Computed values

1. cubic ceria, substitutional indium on the cerium site: DD-RSH-CAM (remark: this charge state isn't settled) minimum In–O interatomic distance in charge state +3 2.07 Å, off-center distance of the In dopant, charge state +3 0.59 Å